Calculated properties

Crystal & Space group & Case & Functional & Result \\
\hline
ScAl7N8 & Cm, monoclinic & Co_Al center, ordered-alloy cell, site 2a, N coordination number 4, mean interatomic distance to these N atoms 1.91 Å & r²SCAN & shortest Co–N separation, defect charge -2 2.00 Å; Co dopant offset from the lattice site at q = -2 0.22 Å \\
InAl7N8 & Cm, monoclinic & Co_In center, alloy with an ordered atomic arrangement & HSE06 & shortest Co–N separation, defect charge +1 1.88 Å; Co dopant offset from the lattice site at q = +1 0.02 Å; shortest Co–N separation, defect charge 0 1.92 Å; Co dopant offset from the lattice site at q = 0 0.02 Å; shortest Co–N separation, defect charge -1 2.00 Å; Co dopant offset from the lattice site at q = -1 0.01 Å \\